First-principles data

| crystal | case | theory | remark | result |
|---|---|---|---|---|
| SiCl2I2* dissociation to SiCl2I* + I* on Si-terminated RhSi(011), a MnP-type structure indexed with b < a < c | - | r2SCAN+rVV10//rev-vdW-DF2 | not checked against measurements | reaction energy with each species adsorbed separately -1.58 eV |
| CHCHCHC* dissociation into CHCHC* and CH* on O-precovered Ru(0001) (11.8 O/nm²) | in-plane cell area 1.02 nm² | r2SCAN+rVV10//rev-vdW-DF2 | not checked against measurements; the layer rearranges into a higher form than its reference, and a lower one may exist | reaction energy with each species adsorbed separately 0.09 eV |
| bare tetragonal SrTiO3(001), SrO-ended | etch step *Sr + *OH + HBr(g) → *Sr-Br + H2O(g) (HBr turning OH into H2O, with its Br going to Sr; once the site has reacted with 1 HBr), 1.21 nm² cell | rev-vdW-DF2//r2SCAN+rVV10 | not checked against measurements | ΔE (separated reactants → separated products) -0.98 eV |
| the reaction Al(CH3CH(CH2)CH3)2Cl* → Al(CH3CH(CH2)CH3)2* + Cl* on Al/Rh-terminated RhAl(110) | - | RPBE//rev-vdW-DF2 | this method puts whole depositions too far uphill; an adsorbate has partly split | reaction energy with each species adsorbed separately -0.08 eV |
| amorphous MoO3 with 4.1 × 10¹⁴ OH/cm² (model of Mo native oxide) | reaction MoCl5 → MoCl4* + Cl* at a full inhibitor layer of 3-hexyne (bound by hexyne + H* → C6H11*; 2.7 per nm²), less one molecule per cell,, A = 1.46 nm² per cell | r2SCAN+rVV10 | not checked against measurements; a product has no bond to the surface, and might desorb; one patch of a glass that a learned potential made | ΔE_rxn (separated reactants → adsorbed products) -1.54 eV |
| the reaction Si3H8* → SiH3SiH2SiH2* + H* on Si-terminated tetragonal MoSi2(112) precovered with 12.1 O per nm² | 1.24 nm² cell | r2SCAN+rVV10//rev-vdW-DF2 | not checked against measurements; the surface itself rearranges; the layer has a lower arrangement that the search missed; may include a further rebuilding of the surface | reaction energy with each species adsorbed separately -0.43 eV |
| CHCCH(ads) → CHC(ads) + CH(ads) on W(110) | - | optB88-vdW//rev-vdW-DF2 | not checked against measurements | reaction energy with each species adsorbed separately -1.20 eV |
| pristine TiN(100) | reaction SiMe2Cl2 → SiMe2Cl* + Cl* (SiMe2Cl2 = dichlorodimethylsilane), A = 1.16 nm² per cell | RPBE//r2SCAN+rVV10 | not checked against measurements | ΔE_rxn (separated reactants → adsorbed products) -0.01 eV |
| the reaction SiClI3* → SiI3* + Cl* on Si-terminated CoSi2(111) | - | RPBE//rev-vdW-DF2 | not checked against measurements | reaction energy with each species adsorbed separately -0.62 eV |
| hydroxylated anatase TiO2(001), OH_t density = 4.7 nm⁻² (t = terminal) | reaction O-H* + SiCl4 → O-SiCl3* + HCl (first ligand exchange), A = 1.28 nm² per surface cell | r2SCAN+rVV10 | not checked against measurements | energy of the separated products relative to the separated reactants -0.43 eV; E_rxn with the gaseous product still adsorbed, relative to the separated reactants -0.80 eV; energy needed to release the adsorbed product into the gas phase 0.37 eV |
| the reaction SiH2I2* → SiHI2* + H* on Ni-terminated δ-Ni2Si(100) (axes b < a < c) | - | rev-vdW-DF2 | not checked against measurements; an adsorbate has partly split | reaction energy with each species adsorbed separately -0.28 eV |
| amorphous HfO2 | reaction Hf-O + NH3 → Hf-NH2 + H-O of one molecule with one Hf-O bond, at one 2.25 Å bond picked as typical, with the attacked Hf bonded to 6 O, and the leaving O to 3 Hf at angles of 106° and 140° to the bond | rev-vdW-DF2 on r2SCAN+rVV10 geometries | the same calculation in r2SCAN+rVV10 missed its lab check on reaction energies; a learned potential made the glass; other bonds change too; the search is unsure in glasses with a metal; the attacked bond doesn't fully break | energy of reaction from the separated gas molecule and glass, negative when energetically favored 1.49 eV |
| elementary step *RhCl3 + *AlH2 → *AlH2Cl + *RhCl2 on the Rh(111) surface | - | RPBE//rev-vdW-DF2 | this method puts whole depositions too far uphill; a bond is so stretched that an adsorbate may be little more than its pieces | reaction energy with each species adsorbed separately -1.22 eV |
| reaction Ru(chd)(CO)3* → Ru(cyclo[CH2CHCHCHCHCH])(CO)3* + H* on Al-terminated RuAl(100) | chd: 1,3-cyclohexadiene | r2SCAN+rVV10//rev-vdW-DF2 | this method puts whole depositions too far uphill; an adsorbed state has a lower form, perhaps behind a barrier | reaction energy with each species adsorbed separately -0.24 eV |
| reaction TiCp2* → Ti(cyclo[CCHCHCHCH])(Cp)* + H* on Si-terminated C54-TiSi2(111) | - | optB88-vdW//rev-vdW-DF2 | this method puts whole depositions too far uphill | reaction energy with each species adsorbed separately -0.53 eV |
| reaction AlH(dmap)* → Al(dmap)* + H* on Al-terminated θ-CuAl2(001) | dmap: 1-dimethylamino-2-propoxide | optB88-vdW//rev-vdW-DF2 | this method puts whole depositions too far uphill | reaction energy with each species adsorbed separately 0.36 eV |
| reaction MoBr2* + H* → MoBr* + HBr* on the Mo(110) surface | - | optB88-vdW//rev-vdW-DF2 | this method puts whole depositions too far uphill | reaction energy with each species adsorbed separately 2.50 eV |
| OH-terminated α-cristobalite SiO2(101) with 4.9 OH nm⁻² as single silanols | reaction O-WF5* + H → O-WF4* + HF (ligand's removal by a hydrogen atom; following O-H* + WF6 → O-WF5* + HF; the grafted W is bonded to one O of the surface), in-plane supercell area of 1.63 nm² | HSE06-D3(BJ)//r2SCAN+rVV10 with a ωB97M-V cluster correction | not checked against measurements | reaction energy with reactants and products at infinite separation -1.53 eV; net energy change for adsorption plus surface reaction, starting from separated reactants and excluding product desorption -1.59 eV; energy change on desorption of the product molecule (adsorbed → gas) 0.06 eV |
| surface step Sc(C2H5)I2* + H* → ScI2* + C2H6* on the Al/Sc-terminated (111) face of Al3Sc | - | rev-vdW-DF2 | this method puts whole depositions too far uphill | reaction energy with each species adsorbed separately 0.09 eV |
| α-AlF3 (01-12) surface with one additional AlF3 unit on it | ligand transfer F* + SiCl4 → Cl* + SiFCl3, which hands Cl to the added Al atom (originally bonded to 5 F; already with 2 Cl in place of as many F), surface area of 1.92 nm² per cell | rev-vdW-DF2//r2SCAN+rVV10 | not checked against measurements; a state may be metastable | ΔEr between separated reactants and separated products, surface in its lowest-lying structure found -0.08 eV |
| elementary step Ta(CH3)3Cl2* + SiI3* → Ta(CH3)3Cl* + SiClI3* on Si-terminated TaSi2(10-12) | - | optB88-vdW//rev-vdW-DF2 | this method puts whole depositions too far uphill | reaction energy with each species adsorbed separately 1.21 eV |
| reaction Al(N(CH3)2)3* + TiCpCl3* → Al(N(CH3)2)3Cl* + TiCpCl2* on Al-terminated Al3Ti(110) | - | RPBE//rev-vdW-DF2 | this method puts whole depositions too far uphill | reaction energy with each species adsorbed separately -0.07 eV |
| Si(100)-(2×1), with one H on each dimer atom | reaction PH2(tBu) → PH2* + tBu* (opening one of the surface's Si-Si bonds; PH2(tBu) = (tert-butyl)phosphine), 1.18 nm² cell | HSE06-D3(BJ)//r2SCAN+rVV10 | not checked against measurements | energy of the adsorbed products relative to the separated reactants, with surface annealing -0.38 eV |
| CH2OH(a) → CHOH(a) + H(a) on the Pt(111) facet | - | r2SCAN+rVV10//rev-vdW-DF2 | not checked against measurements | reaction energy with each species adsorbed separately -0.38 eV |